With PBEsol on HSE06 geometries, we obtain for an interstitial Ta atom (Ta(i)) in alpha-Al2O3 (charge -1, spin 1, about C1 symmetry, nucleus: Al with 6 O at 1.82 to 1.98 Å, 5.03 Å from the atom with the most spin) (remark: this charge is never the stable one; the ground state is unsure) a quadrupole coupling constant C_Q(²⁷Al) of -4.00 MHz and an atomic spin population (Voronoi partitioning) of 0.006 electrons. Calculations on a Bi atom occupying a Ga lattice site (Bi(Ga)) in α-GaN (defects of charge +2 at 1×10²⁰ cm⁻³, no scattering by free electrons or holes, mean over crystal directions) with r2SCAN + T-matrix and Boltzmann transport (remark: this method missed its lab check on dopants that give free carriers; the defect's scattering is probably a little low) yield a κ_lat at 300 K with the defect modeled as a pure force-constant perturbation of 165 W/m·K. With HSE06 + one-dimensional multiphonon theory, we obtain for Mn on the Y site in cubic yttrium oxide [#206] (on the Y site with 6 O neighbours at a mean 2.28 Å, net spin 3 μB at charge +1 and 4 μB at charge 0) (remark: the host also self-traps holes; such values missed their lab check badly, and real capture can be far faster) a direct multiphonon hole capture cross-section at 300 K, charge state 0 of 1.6e-16 cm², a direct multiphonon hole capture cross-section at 150 K, charge state 0 of 1.6e-16 cm², a direct multiphonon hole capture cross-section at 450 K, charge state 0 of 1.7e-16 cm², a C_p (300 K, direct multiphonon capture, defect charge q = 0 before capture) of 1.1e-09 cm³/s and an activation energy of the hole capture cross section near 300 K for charge state 0 of 0.00 eV. With DFT (PBEsol), we obtain for a lone O ad-atom on Zr(0001) (remark: not checked against measurements) an adatom adsorption energy, E_ads = E(slab+atom) − E(slab) − E(atom) of -9.369 eV. With HSE06 on r2SCAN+rVV10 geometries, we obtain for layered hexagonal phase of Al0.75Sc0.25N containing zinc at 4.17% and zirconium at 4.17% of the cation sites, constrained to stay flat (σ = 0, single SQS configuration, Al32Sc12Zr2Zn2N48) (remark: this method missed its lab check) a calculated energy band gap (counting any defect levels) of 2.91 eV. With DFT (PBEsol), we obtain for atomic C_ads on the (111) face of Rh [Fm-3m] (surface: vicinal (332) (unreconstructed), step: B (close-packed, triangular microfacet), terrace width: 12.3 Å, coverage: 1 C/8.0 Å of step, adsorption site: mid-terrace, coordination: 1 Rh_terrace) a z − z(unrelaxed terrace) of 1.95 Å and a minimum C-Rh distance of 1.68 Å. With DFT (r2SCAN), we obtain for Ca-Ti co-doped wurtzite AlN with 16.7% Ca and 16.7% Ti on the cation sites ((0001) thin film, -2% epitaxial strain, one Al32Ca8Ti8N48 SQS supercell, lowest unconstrained path found for ferroelectric switching of 48 f.u.) (remark: not checked against measurements) a polarisation switching barrier of 58.9 meV per formula unit. Calculations on perovskite PbTiO3 ((110) film at -2% biaxial strain, space group Pm, pseudocubic axes a ≤ b, single domain at 0 K and fixed strain) with DFT (LDA) (remark: the same calculation in r2SCAN+rVV10 missed its lab check; the cell is polar, so this may be a frozen ferroelectric's response; one mode may be slightly unstable) yield a minimum principal static relative permittivity of 41.1, an intermediate principal value of the static permittivity tensor of 184 and a highest principal value of the static permittivity tensor of 221. Calculations on the recoil ejection of Cl from the surface of surface obtained by adding 6.7 Cl atoms per nm² to bare Al(110) (topmost Cl, bonded to 1 surface Al atom, initial velocity along the outward normal, 0.90 nm² supercell, T = 0 K) with DFT (r2SCAN) yield a d(Cl–Al) for the bond to the surface before the kick of 2.15 Å, a net atomic charge from Bader analysis of the Cl atom about to be kicked of -0.81 e and an average Bader charge on the bonded Al neighbours prior to recoil of 0.77 e. Calculations on ZnO (wurtzite), Ce content 2.08% of cation sites, compensating cation vacancies 2.08% of cation sites (unstressed, one Zn46CeO48 SQS, uniform polarity inversion across the flat-layer hexagonal state) with DFT (LDA) (remark: the same calculation in r2SCAN+rVV10 missed its lab check; real films switch at far lower fields) yield an intrinsic coercive field from the maximum slope of the switching path, forward of 18.8 MV/cm and an E_c,int from the path's maximum slope, backward direction of 19.1 MV/cm. Calculations on a Ga atom (neighbours O at 1.81, 1.84 and 1.86 Å; nearest metal Ga at 2.84 Å; 1.74 Å from the defect) with the most spin in its sphere at an O vacancy with one H 2.3 Å away (charge 0; as H on metal; the missing O was bonded to 3 Ga; the metals nearest to the vacant site are Ga at 1.6 Å, Ga at 1.7 Å, Ga at 1.9 Å, Zn at 3.2 Å and Ga at 3.3 Å) in amorphous ternary oxide containing gallium and zinc in a mole ratio of 5 to 1 with DFT (r2SCAN) (remark: not checked against measurements; a learned potential made the glass; this method's Ga and In couplings were 30 to 70% too small in two measured radicals; the isotropic part lacks core polarization; this form is never the stable one in HSE06) yield an isotropic ⁶⁹Ga hyperfine interaction A_iso of 1633 MHz, a ⁶⁹Ga hyperfine tensor eigenvalue closest to zero of 1571 MHz, a principal ⁶⁹Ga HFCC (middle in magnitude) of 1572 MHz and a principal ⁶⁹Ga HFCC (largest in magnitude) of 1755 MHz. Calculations on P diffusing interstitially in TaSi2 [P6222] (migration through the Si site with P kicking out its occupant, in the [001] direction of maximum diffusivity, PH3/H2 atmosphere at 1 bar per gas, extrapolated from infinite dilution without compound formation) with r2SCAN+rVV10 + harmonic transition-state theory on rescaled r2SCAN geometries and vibrations (remark: not checked against measurements; one saddle of the network is mostly a move of host atoms, with an assumed prefactor) yield a common logarithm of the permeability coefficient in atoms per metre per second at 100 °C of -40.7, a common logarithm of the permeability coefficient in atoms per metre per second at 400 °C of -12.5 and a common logarithm of the permeability coefficient in atoms per metre per second at 800 °C of 0.7.